Calculations on oxygen vacancy near the a-Al2O3/a-SiO2 interface (z = 4.4 Å into a-Al2O3 (z = 0 at interface 1), bonding neighbors: 3 Al) with HSE (remark: one site in one model; not converged with the cell's size; a lower structure may be missing; this method missed its lab check; includes rebonding) yield a ΔQ (+2/0) of 23.2 amu^½ Å.

Calculations on an O dangling bond (backed by three Hf) near the interface of amorphous HfO2 on monolayer MoS2 (1.5 Å into the amorphous HfO2 from interface 2) with HSE06+D3(BJ) (remark: one site in one model; the defect moves or rebonds away from this site; this method missed its lab check; includes rebonding) yield a ΔQ (+1/-1) of 9.1 amu^½ Å.

Calculations on Ge on Si's site next to a vacancy of N in β-Si3N4 (space group P63/m) (on the N site with 3 Si neighbours at a mean 1.74 Å, net spin 1 μB at charge -2 and 0 μB at charge -3, in a metastable form at charge -3) with r²SCAN yield a ΔQ (-2/-3) of 2.57 amu^½ Å and a ΔR_max between charge states -2 and -3 of 0.24 Å.

Calculations on H_i in the interfacial region of Si3N4 on Si(001) (1.3 Å from interface 2 in a-Si3N4, bonded to 1 N for q = +1 and to 1 Si for q = -1) with HSE (remark: one site in one model; one charge is only metastable; its depth differs with its charge; this method missed its lab check; includes rebonding) yield a ΔQ (+1/-1) of 11.4 amu^½ Å.

Calculations on substitutional Mn on the Hf site in ordered Hf0.5Zr0.5O2 (space group Pc) (μ_tot(q = 0) = 3 μB, μ_tot(q = -1) = 4 μB) with r²SCAN yield a ΔQ (0/-1) of 2.80 amu^½ Å and a ΔR_max between charge states 0 and -1 of 0.34 Å.

With r²SCAN, we obtain for a vacancy of Ge next to interstitial F in diamond-cubic Ge (space group Fd-3m) (net spin 1 μB at charge 0 and 2 μB at charge -1) (remark: the spin is unsure; depends on the cell's size) a ΔQ (0/-1) of 2.15 amu^½ Å and a ΔR_max between charge states 0 and -1 of 0.10 Å.

With HSE, we obtain for substitutional Li on the Ga site in wurtzite GaN (μ_tot(q = -1) = 1 μB, μ_tot(q = -2) = 0 μB) a ΔQ (-1/-2) of 1.80 amu^½ Å and a ΔR_max between charge states -1 and -2 of 0.24 Å.

Calculations on Zn on the Ga site in InGaZnO4 (space group P2/m) (cation-ordered structure, total magnetic moment 1 μB for q = 0 and 0 μB for q = -1) with r²SCAN yield a ΔQ (0/-1) of 1.16 amu^½ Å and a ΔR_max between charge states 0 and -1 of 0.12 Å.

Calculations on interstitial Pt in alpha-quartz SiO2 (space group P3221) (net spin 1 μB at charge -1 and 0 μB at charge -2, in a metastable form at charge -1) with DD-r2SCAN (remark: one charge is never the lowest (negative U)) yield a ΔQ (-1/-2) of 4.62 amu^½ Å and a ΔR_max between charge states -1 and -2 of 0.39 Å.

Calculations on the Hf vacancy in o-HfO2 (space group Pca21) (overall spin moment 0 μB when the defect charge is -2, 1 μB when it is -3, metastable arrangement when it is -2) with r²SCAN (remark: one charge is never the lowest (negative U)) yield a ΔQ (-2/-3) of 5.20 amu^½ Å and a ΔR_max between charge states -2 and -3 of 0.43 Å.

With HSE, we obtain for oxygen vacancy near the a-Al2O3/a-In3GaZn2O8 interface (z = 1.4 Å into a-Al2O3 (z = 0 at interface 2), bonding neighbors: 3 Al) (remark: one site in one model; one charge is only metastable; a nearby site is lower; a lower state of another sort isn't counted; includes a wider rearrangement of the stack; a lower structure may be missing; this method missed its lab check; includes rebonding) a ΔQ (+2/0) of 21.5 amu^½ Å.

With HSE, we obtain for the vacancy in diamond cubic Si (μ_tot(q = -1) = 1 μB, μ_tot(q = -2) = 0 μB) (remark: the spin is unsure) a ΔQ (-1/-2) of 6.39 amu^½ Å and a ΔR_max between charge states -1 and -2 of 0.82 Å.